DFT results

Within TPSS, BaSrHfTiO6 (F-43m) (remark: doubtful: it includes the strain energy of another functional's geometry) is found to have a mixing enthalpy with respect to Fm-3m BaSrTi₂O₆ and Fm-3m BaSrHf₂O₆ of 2.473 meV per atom.